formula  symmetry  method  result  experiment
sodium copper fluoride (NaCu2F6)  C2/c, monoclinic  DFT (r2SCAN)  formation energy from the elements -2.03 eV/atom  -
Ca-Cu compound CaCu2  Imma, orthorhombic  DFT (r2SCAN)  average volume per atom 18.2 Å3/atom  -
TiVAl2  P4/mmm  DFT (r2SCAN)  rigidity modulus 79.3 GPa; Young's modulus E 199 GPa  -
B20 CoSi  -  DFT (r2SCAN)  total magnetic moment per atom 0.00 Bohr magnetons per atom  -
zirconium oxide (ZrO2)  Pbcn, orthorhombic  DFT (PBE)  formation energy from the elements -3.39 eV/atom  ZrO2 (phase not stated): formation enthalpy -1100.6 kJ/mol (298 K)
antiperovskite Ca3SnO  -  DFT (r2SCAN)  volumetric mass density 3.79 g/cm3; signed distance to the hull of all other phases (positive above) -60 meV atom⁻¹; E_coh 4.28 eV/atom  -
cesium strontium chloride (CsSr2Cl5)  Imm2, orthorhombic  r2SCAN+rVV10  centroid of the occupied Cs p-projected density of states -5.93 eV; offset of the lower chlorine p-band edge above the upper cesium p-band edge 3.82 eV  -
potassium iron oxide (KFeO2)  Pna21, orthorhombic  PBE+U  total magnetic moment per atom 0.00 Bohr magnetons per atom  -
LiSn2P2  R-3m  rev-vdW-DF2  volumetric mass density 4.64 g/cm3; signed distance to the hull of all other phases (positive above) 7 meV atom⁻¹; D(EF) 0.32 per eV per atom  -
TlBiTe2  R-3m  hybrid DFT (HSE06)  total magnetic moment per atom 0.00 Bohr magnetons per atom  -
lithium vanadium fluoride (Li5VF8)  Cmmm, orthorhombic  r2SCAN+U  volumetric mass density 2.86 g/cm3; signed distance to the hull of all other phases (positive above) 49 meV atom⁻¹  -
barium magnesium vanadium oxide (BaMg2V2O8)  R-3, rhombohedral  r2SCAN+rVV10  formation energy from the elements -3.00 eV/atom  -